OFR2 gives TiTa2Nb3 [P4/mmm] (-3% uniaxial strain along [110]) a calculated band gap of 0.00 eV.
HSE06 gives Mg2Pb3S5 [R-3m] (-2% uniaxial strain along [1-100]) a calculated band gap of 0.53 eV.